Calculated properties

Calculations on the Ag-H pair (Ag_Zn–H_i) in B4 ZnO (charge +1, spin 1/2, about Cs symmetry, nucleus: Zn with 4 O at 1.94 to 2.01 Å, 3.03 Å from the atom with the most spin, mean of 2 alike) with DD-PBE0 on HSE06 geometries (remark: sensitive to the k-mesh; the isotropic part lacks core polarization) yield an a_iso(⁶⁷Zn) of -6.82 MHz and an axial component (A∥ − A_iso)/2 of the ⁶⁷Zn hyperfine tensor of 0.91 MHz.
With HSE06, we obtain for the Zn-H pair (Zn_Al–H_i) in wurtzite AlN in P6_3mc (charge +1, spin 1/2, about Cs symmetry, nucleus: Zn with 1 H at 1.85 Å, 3 N at 1.89 to 2.04 Å and 2 Al at 2.62 to 2.63 Å, part of the defect, 2.04 Å from the atom with the most spin) (remark: the isotropic part lacks core polarization) an a_iso(⁶⁷Zn) of -82.8 MHz and an axial component (A∥ − A_iso)/2 of the ⁶⁷Zn hyperfine tensor of 9.37 MHz.
Calculations on the Ta-Zn pair (Ta_Sn–Zn_Sn) in rutile SnO2 (charge 0, spin 1/2, about Cs symmetry, nucleus: Zn with 5 O at 2.01 to 2.27 Å, part of the defect, 2.27 Å from the atom with the most spin) with r2SCAN on HSE06 geometries (remark: the isotropic part lacks core polarization) yield an a_iso(⁶⁷Zn) of -5.92 MHz and an axial component (A∥ − A_iso)/2 of the ⁶⁷Zn hyperfine tensor of -0.17 MHz.
Calculations on Fe on Ga's site next to Zn on Ga's site in wurtzite GaN in P63mc (charge 0, spin 2, about C1 symmetry, nucleus: Zn with 4 N at 1.99 to 2.13 Å, part of the defect, 3.19 Å from the atom with the most spin) with PBEsol on HSE06 geometries (remark: the isotropic part lacks core polarization) yield an a_iso(⁶⁷Zn) of 2.61 MHz and an axial component (A∥ − A_iso)/2 of the ⁶⁷Zn hyperfine tensor of 0.17 MHz.
With PBEsol on HSE06 geometries, we obtain for Zn on Ti's site in anatase TiO2 in I41/amd (charge -1, spin 1/2, about C2v symmetry, nucleus: Zn with 6 O at 2.01 to 2.21 Å, part of the defect, 2.21 Å from the atom with the most spin) (remark: this charge is never the stable one; the isotropic part lacks core polarization) an a_iso(⁶⁷Zn) of -7.33 MHz and an axial component (A∥ − A_iso)/2 of the ⁶⁷Zn hyperfine tensor of -0.84 MHz.
Calculations on S on O's site next to Zn on Ga's site in beta-Ga2O3 in C2/m (charge 0, spin 1/2, on the Ga site with 4 O at a mean 1.84 Å and the O site with 3 Ga at a mean 1.91 Å, about Cs symmetry, nucleus: Zn with 3 O at 1.87 to 1.89 Å and 1 S at 2.31 Å, part of the defect, 2.31 Å from the atom with the most spin) with DD-PBE0 on HSE06 geometries (remark: this charge is never the stable one; the isotropic part lacks core polarization) yield an a_iso(⁶⁷Zn) of -16.0 MHz and an axial component (A∥ − A_iso)/2 of the ⁶⁷Zn hyperfine tensor of 2.84 MHz.
Calculations on the Ga-Zn pair (Ga_Al–Zn_Al) in corundum (Al2O3) (charge 0, spin 1/2, about C1 symmetry, nucleus: Zn with 5 O at 1.91 to 2.16 Å, part of the defect, 2.26 Å from the atom with the most spin) with DD-PBE0 on HSE06 geometries (remark: HSE06, which gave the structure, may spread the hole too far; the isotropic part lacks core polarization) yield an a_iso(⁶⁷Zn) of -31.9 MHz and an axial component (A∥ − A_iso)/2 of the ⁶⁷Zn hyperfine tensor of 6.73 MHz.
With PBEsol on HSE06 geometries, we obtain for the O-Zn pair (O_P–Zn_Ga) in cubic GaP (charge -1, spin 1/2, about Cs symmetry, nucleus: Zn with 1 O at 2.12 Å and 3 P at 2.38 to 2.40 Å, part of the defect, 3.61 Å from the atom with the most spin) (remark: this charge is never the stable one; rough, as it's sensitive to the k-mesh; the isotropic part lacks core polarization) an a_iso(⁶⁷Zn) of 3.56 MHz and an axial component (A∥ − A_iso)/2 of the ⁶⁷Zn hyperfine tensor of 1.01 MHz.